Computed values

* GeSiO4 in Cmmm, +2% biaxial strain in the (001) plane: DFT (PBE) computed smallest direct gap 2.859 eV
* CuAlCr4S8 in F-43m, -2% biaxial strain in the (111) plane: PET-OMat-S (machine-learned potential) mean atomic volume 17.2 Å3/atom